DFT results

When WTe2 on MoSi2N4 is calculated with HSE06 with r2SCAN's spin-orbit shift, the calculated band gap Eg of the bottom layer is 2.396 eV and the calculated band gap Eg of the top layer is 1.139 eV.